## Mo(110) with adsorbed CH3
rev-vdW-DF2 results
nearest-neighbour C_ads–Mo_surf distance: 2.28 angstrom
maximum C-H bond length within the adsorbate: 1.13 angstrom